Mg incorporated on the Hf sublattice in monoclinic HfO2 [P2_1/c] (total magnetic moment 1 μB for q = -1 and 0 μB for q = -2) was studied in DFT-HSE06 (remark: one charge is never the lowest (negative U); from an extrapolated curve; such barriers missed their lab check, and real ones can be far lower), where its electron capture barrier from Marcus theory (initial charge state -1) equals 2.38 eV. Within DD-r2SCAN, interstitial Mo in 4H-SiC [P63mc] (net spin 2 μB at charge +2 and 1 μB at charge +1) (remark: the spin is unsure; such barriers missed their lab check, and real ones can be far lower) is found to have a Marcus hole-capture barrier, q = +1 of 0.42 eV. Within DD-r2SCAN, Ru incorporated on the Al sublattice in wurtzite AlN [P6_3mc] (total magnetic moment 1 μB for q = +2 and 0 μB for q = +1) (remark: such barriers missed their lab check, and real ones can be far lower) is found to have a Marcus hole-capture barrier, q = +1 of 0.16 eV. Mn incorporated on the La sublattice in A-La2O3 (net magnetization 3 μB (q = +1), 4 μB (q = 0), metastable geometry for q = 0) was studied in DFT-r2SCAN (remark: one charge is never the lowest (negative U); such barriers missed their lab check, and real ones can be far lower), where its electron capture barrier from Marcus theory (initial charge state +1) equals 0.35 eV. Within DFT-r2SCAN, a vacancy of Si in α-quartz SiO2 [P3221] (net spin 0 μB at charge -2 and 1 μB at charge -3) (remark: a lower electronic state was found; an unsure charge correction; one vibration describes it poorly; from an extrapolated curve; such barriers missed their lab check, and real ones can be far lower) is found to have an electron capture barrier from Marcus theory (initial charge state -2) of 0.04 eV. Al incorporated on the Si sublattice in zircon-type HfSiO4 (total magnetic moment 1 μB for q = 0 and 0 μB for q = -1) was studied in HISS (remark: the same atoms are lower as another defect; the carrier changes its orbital on the way; such barriers missed their lab check, and real ones can be far lower), where its Marcus hole-capture barrier, q = -1 equals 0.01 eV. Cr incorporated on the Ga sublattice in zincblende GaAs [F-43m] (total magnetic moment 3 μB for q = 0 and 4 μB for q = -1) was studied in DD-r2SCAN (remark: such barriers missed their lab check, and real ones can be far lower), where its electron capture barrier from Marcus theory (initial charge state 0) equals 0.44 eV and its Marcus hole-capture barrier, q = -1 equals 0.74 eV. Within DFT-r2SCAN, the Ru interstitial in alpha-GaN (net magnetization 1 μB (q = +1), 0 μB (q = 0), metastable geometry for q = 0) (remark: one charge is never the lowest (negative U); one charge would lose its carrier to a band; from an extrapolated curve; such barriers missed their lab check, and real ones can be far lower) is found to have an electron capture barrier from Marcus theory (initial charge state +1) of 0.37 eV, a classical thermal barrier for hole capture from the 1D configuration-coordinate model, starting charge state 0 of 0.79 eV and a Marcus hole-capture barrier, q = 0 of 0.49 eV. A missing O atom in beta-Ga2O3 (O site with Ga coordination number 3 and average bond distance 1.91 Å, supercell moment 0 μB for charge +2, 1 μB for charge +1, metastable atomic arrangement for charge +2) was studied in HISS (remark: one charge is never the lowest (negative U); one vibration describes it poorly; the host also self-traps holes; from an extrapolated curve; such barriers missed their lab check, and real ones can be far lower), where its Marcus hole-capture barrier, q = +1 equals 0.42 eV. Within DD-r2SCAN, the vacancy-Si pair (V_N–Si_N) in β-Si3N4 (first N site 3-coordinate by Si, mean 1.73 Å, second N site 3-coordinate by Si, mean 1.74 Å, spin-only moments 1 μB (charge +1) and 0 μB (charge 0), charge +1 in a higher-lying local minimum) (remark: other motions may carry the capture; such barriers missed their lab check, and real ones can be far lower) is found to have a Marcus hole-capture barrier, q = 0 of 0.28 eV. Rh incorporated on the Al sublattice in corundum (Al2O3) (total magnetic moment 0 μB for q = 0 and 1 μB for q = -1) was studied in DFT-HSE06 (remark: such barriers missed their lab check, and real ones can be far lower), where its electron capture barrier from Marcus theory (initial charge state 0) equals 0.22 eV and its Marcus hole-capture barrier, q = -1 equals 2.23 eV. Within HISS, substitutional Sc in c-Si (total magnetic moment 1 μB for q = 0 and 0 μB for q = -1) (remark: other motions may carry the capture; such barriers missed their lab check, and real ones can be far lower) is found to have an electron capture barrier from Marcus theory (initial charge state 0) of 0.48 eV. Interstitial N in InGaZnO4 [P2/m] (with its cations ordered, net spin 0 μB at charge +5 and 1 μB at charge +4) was studied in DFT-HSE06 (remark: a lower electronic state was found; one charge is never the lowest (negative U); an unsure charge correction; the carrier changes its orbital on the way; such barriers missed their lab check, and real ones can be far lower), where its electron capture barrier from Marcus theory (initial charge state +5) equals 0.18 eV, its classical thermal barrier for hole capture from the 1D configuration-coordinate model, starting charge state +4 equals 0.35 eV and its Marcus hole-capture barrier, q = +4 equals 0.29 eV.